1. bare TiN(100) slab, reaction APTES → Si(OEt)2(C3H8N)* + OEt* (APTES = (3-aminopropyl)triethoxysilane), 1.16 nm² periodic slab, gas held at 10 Pa: transition-state theory on r²SCAN+rVV10 (remark: this method missed its lab check on sticking probabilities; crowded by its periodic images) Arrhenius activation energy at 250 °C, relative to the adsorbed state 0.86 eV, log10 of the prefactor of the reaction from the adsorbed state in s⁻¹ at 250 °C 14.6, decadic logarithm of the rate coefficient in s⁻¹ for reaction out of the adsorbed state at 250 °C 6.3, log10 of the forward turnover frequency in s⁻¹ at 250 °C, neglecting the reverse reaction 4.2
2. amorphous Si3N4 with 4.3 NH2 and 4.3 NH per nm², reaction [C5HF6O2]* + Ru(tmm)(CO)3 → [C5HF6O2]Ru(tmm)(CO)2* + CO (Ru(tmm)(CO)3 = tricarbonyl(trimethylenemethane)ruthenium) at a full inhibitor layer of hexafluoroacetylacetone (enol) (bound by Hhfac + NH2* → C5HO2F6* + NH3; 1.7 per nm²), 1.16 nm² cell, gas at 10 Pa: transition-state theory on optB88-vdW//r²SCAN+rVV10 (remark: not checked against measurements; its edge-sharing tetrahedra may be unusually reactive; one patch of a glass that a learned potential made; the slab has a lower form; with estimated vibrations) Arrhenius activation energy at 250 °C, relative to the adsorbed state 2.03 eV, decadic logarithm of the rate coefficient in s⁻¹ for reaction out of the adsorbed state at 250 °C -6.1, log10 of the reverse rate constant in s⁻¹ at 250 °C 9.9, log10 of the fraction of impinging molecules that react at 250 °C -18.1
3. clean (010) surface of orthorhombic NiSi (Pnma, b < a and b < c), reaction [C4H9S]* + HfCl4 → Cl* + [C4H9S]HfCl3* at a full inhibitor layer of butanethiol (bound by BuSH → C4H9S* + H*; 4.4 per nm²), 1.13 nm² periodic slab, gas held at 10 Pa: transition-state theory on optB88-vdW//r²SCAN+rVV10 (remark: not checked against measurements; the slab has a lower form; with estimated vibrations) Arrhenius activation energy at 250 °C, relative to the adsorbed state 0.63 eV, decadic logarithm of the rate coefficient in s⁻¹ for reaction out of the adsorbed state at 250 °C 5.6, log10 of the forward turnover frequency in s⁻¹ at 250 °C, neglecting the reverse reaction -0.2
4. clean (110) facet of W, reaction HfCl4 → HfCl3* + Cl* at a full inhibitor layer of methanesulfonic acid (bound by MeSO3H → CH3SO3* + ½ H2; 6.1 per nm²), less one molecule per cell,, 1.48 nm² periodic slab, gas held at 10 Pa: transition-state theory on r²SCAN+rVV10 (remark: not checked against measurements; from a constrained structure, not a true saddle; the inhibitors move aside, over an unknown barrier; the top may be a constrained point on the way into the layer; with estimated vibrations) Arrhenius activation energy at 250 °C, relative to the adsorbed state 0.62 eV, log10 of the prefactor of the reaction from the adsorbed state in s⁻¹ at 250 °C 13.5, decadic logarithm of the rate coefficient in s⁻¹ for reaction out of the adsorbed state at 250 °C 7.5, log10 of the reverse rate constant in s⁻¹ at 250 °C 6.2, log10 of the forward turnover frequency in s⁻¹ at 250 °C, neglecting the reverse reaction 4.1
5. amorphous HfO2 with 6.7 OH per nm², reaction O-H* + HfCp(NMe2)3 → O-Hf(C5H5)(NMe2)2* + HNMe2 (HfCp(NMe2)3 = (cyclopentadienyl)tris(dimethylamido)hafnium) at a full inhibitor layer of 3-hexyne (bound by hexyne + H* → C6H11*; 2.5 per nm²), less one molecule per cell,, 1.19 nm² cell, gas at 10 Pa: transition-state theory on r²SCAN+rVV10 (remark: not checked against measurements; one patch of a glass that a learned potential made; with estimated vibrations) Arrhenius activation energy at 250 °C, relative to the adsorbed state 0.66 eV, log10 of the prefactor of the reaction from the adsorbed state in s⁻¹ at 250 °C 11.4, decadic logarithm of the rate coefficient in s⁻¹ for reaction out of the adsorbed state at 250 °C 5.1, log10 of the fraction of impinging molecules that react at 250 °C -4.7
6. clean (0001) facet of Ru, reaction C2H5O* + H2 → EtOH + H* at a full inhibitor layer of ethanol (bound by EtOH → C2H5O* + ½ H2; 5.7 per nm²), 1.57 nm² periodic slab, gas held at 10 Pa: transition-state theory on r²SCAN+rVV10 (remark: this method missed its lab check on layers' densities and losses; a barrierless path may exist; a higher saddle may lie on the way; includes a rearrangement of the surface; the adsorbed molecule has a nearly broken bond) Arrhenius activation energy at 250 °C, relative to the adsorbed state 0.16 eV, log10 of the prefactor of the reaction from the adsorbed state in s⁻¹ at 250 °C 12.5, decadic logarithm of the rate coefficient in s⁻¹ for reaction out of the adsorbed state at 250 °C 10.9
7. Cu2O(100) with 5.6 bridging OH per nm² (a model of copper's native oxide), reaction O-H* + MoCl5 → O-MoCl4* + HCl at a full inhibitor layer of acetylacetone (enol) (bound by Hacac + OH* → C5H7O2* + H2O; 2.8 per nm²), less one molecule per cell,, 1.43 nm² cell, gas at 10 Pa: transition-state theory on optB88-vdW//r²SCAN+rVV10 (remark: not checked against measurements; an unconfirmed saddle; with estimated vibrations) Arrhenius activation energy at 400 °C, relative to the adsorbed state 0.94 eV, decadic logarithm of the rate coefficient in s⁻¹ for reaction out of the adsorbed state at 400 °C 6.2, log10 of the fraction of impinging molecules that react at 400 °C 0.0
8. clean (111) facet of Cu, reaction Ru(tmm)(CO)3 → Ru(tmm)(CO)2* + CO* (Ru(tmm)(CO)3 = tricarbonyl(trimethylenemethane)ruthenium) at a full inhibitor layer of benzenethiol (bound by PhSH → C6H5S* + ½ H2; 5.4 per nm²), 1.48 nm² periodic slab, gas held at 10 Pa: transition-state theory on optB88-vdW//r²SCAN+rVV10 (remark: not checked against measurements; a surface atom is drawn up, over an unknown barrier; from a constrained structure, not a true saddle; with estimated vibrations) Arrhenius activation energy at 250 °C, relative to the adsorbed state 2.65 eV, decadic logarithm of the rate coefficient in s⁻¹ for reaction out of the adsorbed state at 250 °C -12.5, log10 of the fraction of impinging molecules that react at 250 °C -25.9
9. amorphous SiO$_2$ with 4.1 OH/nm², reaction O-H* + Hf(OtBu)4 → O-Hf(OtBu)3* + tBuOH (Hf(OtBu)4 = tetrakis(tert-butoxo)hafnium) at a full inhibitor layer of (dimethylamino)trimethylsilane (bound by SiMe3(NMe2) + H* → SiC3H9* + C2H7N; 2.8 per nm²), less one molecule per cell,, 1.45 nm² periodic slab, gas held at 10 Pa: transition-state theory on r²SCAN+rVV10 (remark: not checked against measurements; one patch of a glass that a learned potential made; the slab has a lower form; with estimated vibrations) Arrhenius activation energy at 250 °C, relative to the adsorbed state 0.57 eV, log10 of the prefactor of the reaction from the adsorbed state in s⁻¹ at 250 °C 10.7, decadic logarithm of the rate coefficient in s⁻¹ for reaction out of the adsorbed state at 250 °C 5.2, log10 of the reverse rate constant in s⁻¹ at 250 °C 6.4, E$_a$ for desorption of the gaseous product (Arrhenius, 250 °C) 0.58 eV, log10 A (s⁻¹) for desorption of the gaseous product at 250 °C 15.4
10. hydroxylated m-ZrO$_2$($\bar{1}$11), bridging OH coverage 4.5 nm⁻², reaction O-H* + Zr(NMe2)4 → O-Zr(NMe2)3* + HNMe2 (Zr(NMe2)4 = tetrakis(dimethylamido)zirconium) at a full inhibitor layer of bis(dimethylamino)dimethylsilane (bound by SiMe2(NMe2)2 + H* → SiC4H12N* + C2H7N; 2.3 per nm²), less one molecule per cell,, 1.33 nm² periodic slab, gas held at 10 Pa: transition-state theory on optB88-vdW//r²SCAN+rVV10 (remark: not checked against measurements; with estimated vibrations) Arrhenius activation energy at 250 °C, relative to the adsorbed state 0.50 eV, decadic logarithm of the rate coefficient in s⁻¹ for reaction out of the adsorbed state at 250 °C 8.3, log10 of the reverse rate constant in s⁻¹ at 250 °C 7.9, log10 of the fraction of impinging molecules that react at 250 °C 0.0
11. amorphous Ta$_2$O$_5$ with 4.7 OH/nm², reaction [C4H9O3P]H* + Hf(NMe2)4 → [C4H9O3P]Hf(NMe2)3* + HNMe2 (Hf(NMe2)4 = tetrakis(dimethylamido)hafnium) at a full inhibitor layer of butylphosphonic acid (bound by BuPO3H2 + OH* → PC4H10O3* + H2O; 4.7 per nm²), 1.27 nm² periodic slab, gas held at 10 Pa: transition-state theory on rev-vdW-DF2//r²SCAN+rVV10 (remark: not checked against measurements; an unconfirmed saddle; one patch of a glass that a learned potential made; the slab has a lower form; with estimated vibrations) Arrhenius activation energy at 250 °C, relative to the adsorbed state 1.09 eV, decadic logarithm of the rate coefficient in s⁻¹ for reaction out of the adsorbed state at 250 °C 0.4, log10 of the fraction of impinging molecules that react at 250 °C -15.9
12. 2×1-reconstructed Si(100) with both atoms of each dimer terminated by one H apiece, reaction Si-H* + SiH3(NSi2H6) → Si-SiH3* + disilazane, 1.18 nm² periodic slab, gas held at 10 Pa: transition-state theory on ωB97M-V//r²SCAN+rVV10 (remark: r2SCAN+rVV10 missed its lab check on sticking probabilities) Arrhenius activation energy at 250 °C, relative to the adsorbed state 1.87 eV, decadic logarithm of the rate coefficient in s⁻¹ for reaction out of the adsorbed state at 250 °C -6.1, log10 of the reverse rate constant in s⁻¹ at 250 °C -2.0, log10 of the fraction of impinging molecules that react at 250 °C -18.5